DFT results

When Sn (P6₃/mmc) (+1.6% biaxial strain parallel to (11-20)) is calculated with vdW-DF-cx, the electronic DOS in a window of about ±0.2 eV centered on the Fermi energy is 0.051 states/eV per atom, the total energy per atom referenced to zero strain is 4.440 meV/atom and the average of the two in-plane principal stresses (tension taken as positive) is 1.191 GPa.

When RhPd2Ni (Pmm2) (on the lattice of CoPd2Ni) is calculated with LDA, the electronic DOS in a window of about ±0.2 eV centered on the Fermi energy is 1.851 states/eV per atom, the average band velocity magnitude at EF is 2.147 10⁵ m/s and the max. atomic spin moment ms is 0.000 Bohr magnetons.

When NbFeO₄ (I-4m2) is calculated with TPSS (remark: not the ground state; doubtful), the electronic DOS in a window of about ±0.2 eV centered on the Fermi energy is 0.119 states/eV per atom and the spin polarisation in the vicinity of the Fermi level is -14.62 %.

When ζ′-SnAu₅ (uniaxial [1-100] strain of -4.5%) is calculated with LDA, the electronic DOS in a window of about ±0.2 eV centered on the Fermi energy is 0.237 states/eV per atom, the total energy per atom referenced to zero strain is 14.64 meV/atom and the uniaxial stress σ (positive in tension) is -7.019 GPa.

We ran r2SCAN on Mo₂NbCN₂ (P3m1) and found that its electronic DOS in a window of about ±0.2 eV centered on the Fermi energy is 0.317 states/eV per atom.

We ran PBE on an atomically thin sheet of MoReS₂Se₂ and found that its electronic DOS in a window of about ±0.2 eV centered on the Fermi energy is 0.513 states/eV per atom.

We ran LDA on TiMoS2Te2 (P-6m2) (-1.5% biaxial strain in the (0001) plane) and found that its electronic DOS in a window of about ±0.2 eV centered on the Fermi energy is 0.651 states/eV per atom and its max. atomic spin moment ms is 0.000 Bohr magnetons.

When hcp Au (P63/mmc) is calculated with r2SCAN, the electronic DOS in a window of about ±0.2 eV centered on the Fermi energy is 0.281 states/eV per atom and the average band velocity magnitude at EF is 13.95 10⁵ m/s.

We ran AM05 on NbTiN₂ (P4/mmm) (+1.6% strain along the [001] axis, no transverse cell relaxation) (remark: doubtful: the k-mesh, or the interpolation on it, may be too coarse) and found that its electronic DOS in a window of about ±0.2 eV centered on the Fermi energy is 0.473 states/eV per atom and its average band velocity magnitude at EF is 7.516 10⁵ m/s.

When TiRbSSe (Pmm2) (using the KTiSSe cell parameters) is calculated with r2SCAN, the electronic DOS in a window of about ±0.2 eV centered on the Fermi energy is 0.336 states/eV per atom, the average band velocity magnitude at EF is 1.231 10⁵ m/s, the spin polarisation in the vicinity of the Fermi level is 98.45 % and the max. atomic spin moment ms is 0.771 Bohr magnetons.

In experiments on unstrained PdCo (phase not stated), the ordered moment is 2 μB (for Co, neutron diffraction). We ran revTPSS on PdCo (R-3m) (+2.25% strain along the [0001] axis, no transverse cell relaxation) and found that its electronic DOS in a window of about ±0.2 eV centered on the Fermi energy is 1.156 states/eV per atom, its average band velocity magnitude at EF is 3.507 10⁵ m/s, its spin polarisation in the vicinity of the Fermi level is -73.37 % and its max. atomic spin moment ms is 1.979 Bohr magnetons.

When In₂PCl (R-3m) is calculated with AM05, the electronic DOS in a window of about ±0.2 eV centered on the Fermi energy is 0.375 states/eV per atom.

When ZrN (P6₃/mmc) is calculated with LDA (VWN), the electronic DOS in a window of about ±0.2 eV centered on the Fermi energy is 0.276 states/eV per atom.

When PtLi₂Sb (F-43m) (using the Li₂PtGa cell parameters) is calculated with LDA, the electronic DOS in a window of about ±0.2 eV centered on the Fermi energy is 0.243 states/eV per atom and the average band velocity magnitude at EF is 9.459 10⁵ m/s.

We ran vdW-DF-cx on WPI (P-6m2) and found that its electronic DOS in a window of about ±0.2 eV centered on the Fermi energy is 0.534 states/eV per atom.

When BiSb (P6₃mc) is calculated with PBE+D3(BJ), the electronic DOS in a window of about ±0.2 eV centered on the Fermi energy is 0.313 states/eV per atom, the average band velocity magnitude at EF is 2.972 10⁵ m/s and the relative total energy (R3m phase taken as zero) is 218.3 meV/atom.

We ran PBEsol on C16 NiZr₂ and found that its electronic DOS in a window of about ±0.2 eV centered on the Fermi energy is 1.025 states/eV per atom.

When bcc Ta is calculated with PBEsol, the electronic DOS in a window of about ±0.2 eV centered on the Fermi energy is 1.333 states/eV per atom and the average band velocity magnitude at EF is 6.043 10⁵ m/s.

When LaH₃ (Fm-3m) (uniaxial [110] strain of -0.5%) is calculated with LDA (VWN) (remark: doubtful), the electronic DOS in a window of about ±0.2 eV centered on the Fermi energy is 0.036 states/eV per atom.

We ran vdW-DF-cx on GaBNSb (P-6m2) (remark: doubtful) and found that its electronic DOS in a window of about ±0.2 eV centered on the Fermi energy is 0.043 states/eV per atom.

When BiInAg₇Au (Pm) is calculated with PBEsol, the electronic DOS in a window of about ±0.2 eV centered on the Fermi energy is 0.285 states/eV per atom.

When an atomically thin sheet of Nb₂CS₂ (uniaxial Δa/a0 = +1%, with a the shortest lattice vector) is calculated with r2SCAN, the electronic DOS in a window of about ±0.2 eV centered on the Fermi energy is 0.278 states/eV per atom.

We ran PBE+D3(BJ) on Ag₂LiSb (Fm-3m) and found that its electronic DOS in a window of about ±0.2 eV centered on the Fermi energy is 0.117 states/eV per atom.

When an atomically thin sheet of FeNiPBr is calculated with PBEsol, the electronic DOS in a window of about ±0.2 eV centered on the Fermi energy is 0.630 states/eV per atom.